Simulation summary

r²SCAN predicts that trigonal Sc3CNS [#164] has an inverse volume compressibility of 147 GPa.
r²SCAN gives the 119Sn Mössbauer spectrum of hexagonal Ca-Ni-Al-Sn compound Ca3NiAl3Sn2 [#189] a Sn isomer shift δ (vs. CaSnO3 or SnO2) of 1.95 mm/s, a Sn Mössbauer ΔEQ of 1.93 mm/s, a Vzz(Sn) of -23.3 ×10²¹ V/m² and an asymmetry parameter of the electric field gradient at Sn of 0.00.
r²SCAN gives Ti2IrCu [P4/mmm] a formation energy from the elements of -0.56 eV per atom.
HSE06 predicts that tetragonal Rb-Eu-Cd-Bi compound Rb2EuCdBi2 [#115] has a theoretical band-gap energy of 0.72 eV.
r2SCAN+rVV10 predicts that hexagonal La-Bi compound La5Bi3 [#193] has a total spin mag. moment incl. SO coupling of 1.69 μB per formula unit.
r²SCAN gives tetragonal Mg-Ni compound Mg4Ni [#87] a width of the photon-energy range with hyperbolic dispersion of 0.00 eV and a mean imaginary part of the interband dielectric function from 800 to 2500 nm of 47.
r2SCAN+rVV10 shifted to the HSE06 gap gives trigonal HgS2O6F2 [#147] a long-wavelength index of refraction of 1.60, an electronic contribution to the dielectric constant of 2.56, a real refractive index (589 nm) of 1.62, a birefringence in the long-wavelength limit of 0.064, a birefringence Δn at 589 nm of 0.067 and a reciprocal dispersive power of 55.
r²SCAN gives cubic Y-In compound Y3In [#221] a reflectance trough wavelength of 410 nm and a dip reflectivity R_dip of 33 %.
r2SCAN+U gives Na3Ni2RuO6 [C2/m] a shear modulus G of 73.3 GPa, a Young's modulus of 183 GPa, a Poisson ratio (ν) of 0.25, a crystallographic density Dx of 5.06 g/cm^3, an inverse volume compressibility of 121 GPa and a universal anisotropy factor AU of 0.23.
r²SCAN predicts that orthorhombic LiTbO2 (lithium terbium oxide) [#62] has an inverse volume compressibility of 127 GPa.
r2SCAN+U predicts that Tl2GaPuBr6 [P21/c] has a theoretical Eg (direct) of 1.76 eV and a theoretical Eg^SOC of 1.69 eV.
r²SCAN predicts that orthorhombic Y-Ga-Al compound Y3Ga5Al6 [#59] has a N(EF) of 0.20 per eV per atom.
r²SCAN gives tetragonal Hf-Co-Ga compound HfCoGa2 [#107] (remark: metallic, and in good metals electrons carry most of the heat) a bulk modulus divided by modulus of rigidity of 1.89, a longitudinal wave speed cL of 5.00 km s⁻¹, a vt of 2.79 km s⁻¹, a vm of 3.10 km s⁻¹, a Debye temperature of 376 K and a minimum lattice thermal conductivity κ_min of 0.97 W m⁻¹ K⁻¹.
r²SCAN gives Ba3IrIn3 [C2/m] a shortest Ir–In distance of 2.77 Å, a shortest In–In bond length of 3.14 Å, a shortest Ba–Ir distance of 3.28 Å and a shortest Ba–In distance of 3.48 Å.
r²SCAN predicts that tetragonal Ca2Rh2GeSi [#99] has a volume-normalised absorption cross-section of a small spherical particle in water over 400–700 nm of 21 μm²/μm³ and a volume-normalised absorption cross-section of a small spherical particle in water over 700–1350 nm of 6.9 μm²/μm³.
r²SCAN predicts that tetragonal Tb2Mn3Si5 (terbium manganese silicide) [#128] has a mean Tb Bader volume of 15.9 Å³, a mean Mn Bader volume of 12.4 Å³ and a mean Si Bader volume of 17.4 Å³.
r2SCAN+rVV10 gives Ba3Te2F2 [C2/m] a me*[010] of 0.28 m_0, a me* (10° from [001]) of 0.56 m_0 and an effective mass of electrons at an angle of 10° to the normal of the (100) plane of 0.95 m_0.
r²SCAN gives trigonal RbSn(SO4)2 [#147] a magnetic moment per atom of 0.08 μB per atom.
r²SCAN predicts that monoclinic AgRuSbO6 [#15] has a magnetic moment per atom of 0.22 μB per atom.
r²SCAN gives MoRh2Pt2 [C2/m] an unscreened Drude plasma frequency ħω_p of 4.93 eV, a lowest principal unscreened plasma frequency of 4.52 eV, a plasmonic quality factor −ε1/ε2 at 633 nm of 0.32, a percentage of solar radiation absorbed by an opaque slab of 27 %, a daylight transmission at 10 nm thickness of 8 % and a width of the photon-energy range with hyperbolic dispersion of 0.00 eV.
r²SCAN predicts that Zr2CrRh [P4/mmm] has a Zr-4d N(EF) per eV per Zr atom of 0.32, a Cr-3d N(EF) per eV per Cr atom of 0.53 and a Rh-4d N(EF) per eV per Rh atom of 0.22.
HSE06 predicts that bilayer ruthenate Ca3Ru2O7 has a theoretical Eg (direct) of 0.69 eV.
r2SCAN+rVV10 predicts that monoclinic Na2CeMgSe4 (sodium cerium magnesium selenide) [#10] has a ΔE(VB1–VB2) of 0.02 eV.
r²SCAN gives rhombohedral Mn3FeSi4 (manganese iron silicide) [#146] an on-site magnetic moment m_Mn of 2.11 Bohr magnetons and an on-site magnetic moment m_Fe of 1.57 Bohr magnetons.
r2SCAN+rVV10 gives orthorhombic rubidium germanium iodide [#62] an E_hull of 0.0 meV/atom, an E_coh per atom of 2.74 eV per atom, a crystallographic density Dx of 4.71 g/cm^3 and an energy of formation including the spin-orbit interaction of -0.877 eV per atom.
r²SCAN gives orthorhombic Ba4RhIr2O10 (barium rhodium iridium oxide) [#36] an electron effective mass along c of 2.3 m_0 and an a-axis electron effective mass of 5.9 m_0.
r²SCAN predicts that orthorhombic strontium hafnate [#63] has a Vzz(Hf) of -1.64 ×10²¹ V/m², an asymmetry parameter of the electric field gradient at Hf of 0.08, a magnitude of the Hf quadrupole coupling constant of 134 MHz and a highest pure quadrupole resonance frequency of hafnium of 28.6 MHz.
HSE06 predicts that AcNpTiO6 [P312] has a theoretical Eg (direct) of 3.04 eV.
r²SCAN gives cubic Cs-Ca-Sn compound Cs10CaSn12 [#217] a band gap pressure coefficient of 78.2 meV/GPa, a theoretical volume deformation potential of the band gap aV of -1.23 eV, a theoretical direct-gap volume deformation potential aV of -1.44 eV and an inverse volume compressibility of 15.7 GPa.
r²SCAN predicts that Ba2Pd6GaB [R-3m] has an unscreened Drude plasma frequency ħω_p of 3.19 eV, a lowest principal unscreened plasma frequency of 2.85 eV, a lowest plasmon energy of 11.11 eV, a percentage of solar radiation absorbed by an opaque slab of 48 %, a daylight transmission at 10 nm thickness of 27 % and a width of the photon-energy range with hyperbolic dispersion of 0.00 eV.
r²SCAN predicts that rhombohedral Sc-Cu-In compound ScCu8In3 [#160] has a spectral reflectance R(λ) at 450 nm of 61 %, a spectral reflectance R(λ) at 550 nm of 66 %, a spectral reflectance R(λ) at 633 nm of 69 % and a spectral reflectance R(λ) at 650 nm of 69 %.
r2SCAN + SOC predicts that Sr2CoTiO6 [Fm-3m] has a MCA constant of 0.33 MJ/m³ and a magnetic anisotropy energy (MAE) of 0.23 meV per magnetic atom.